DFT results

According to rev-vdW-DF2, NO* dissociation to N* and O* on the Si-terminated Mo5Si3(110) surface has a r(N···O) of the scissile bond in the transition structure of 1.88 angstrom, a magnitude of the imaginary vibrational wavenumber at the saddle point, slab kept rigid of 384 cm^-1, a net Bader charge of the adsorbate at the transition state of -1.93 e and a zero-point vibrational energy correction to the forward reaction barrier of -0.05 eV. At the rev-vdW-DF2 level, the surface reaction NO_ads → N_ads + O_ads on the Si termination of IrSi(011) (cell parameters b < a < c) shows a r(N···O) of the scissile bond in the transition structure of 2.02 angstrom, a magnitude of the imaginary vibrational wavenumber at the saddle point, slab kept rigid of 301 cm^-1, a net Bader charge of the adsorbate at the transition state of -2.03 e and a zero-point vibrational energy correction to the forward reaction barrier of -0.04 eV. According to rev-vdW-DF2, the elementary step N2O* → N2* + O* on CO-covered Ru(0001) with 7.9 preadsorbed CO per nm² (1.02 nm² surface supercell) has a r(N···O) of the scissile bond in the transition structure of 1.66 angstrom, a magnitude of the imaginary vibrational wavenumber at the saddle point, slab kept rigid of 463 cm^-1, a net Bader charge of the adsorbate at the transition state of -1.09 e and a zero-point vibrational energy correction to the forward reaction barrier of -0.03 eV. According to rev-vdW-DF2, the reaction NO* → N* + O* on Mo/N-terminated β-Mo2N(001) has a r(N···O) of the scissile bond in the transition structure of 1.79 angstrom, a magnitude of the imaginary vibrational wavenumber at the saddle point, slab kept rigid of 427 cm^-1, a net Bader charge of the adsorbate at the transition state of -1.52 e and a zero-point vibrational energy correction to the forward reaction barrier of -0.05 eV.